Calculated properties

[r2SCAN+rVV10] α-cristobalite SiO2(101) with 4.9 single silanols per nm², reaction O-H* + GeF4 → O-GeF3* + HF (first ligand exchange), 1.63 nm² cell (remark: the saddle covers only part of the step): saddle-point distance R(H···F) of the bond formed in the reaction = 1.56 angstrom, saddle-point distance R(Ge···O) of the bond formed in the reaction = 1.82 angstrom, saddle-point distance R(H···O) of the bond formed in the reaction = 1.06 angstrom, transition-state O-H bond length, shorter of the two bonds broken = 1.01 angstrom, interatomic O-H distance at the TS for the longer of two bonds that break = 1.52 angstrom, saddle-point distance R(Ge···F) of the bond broken in the reaction = 1.83 angstrom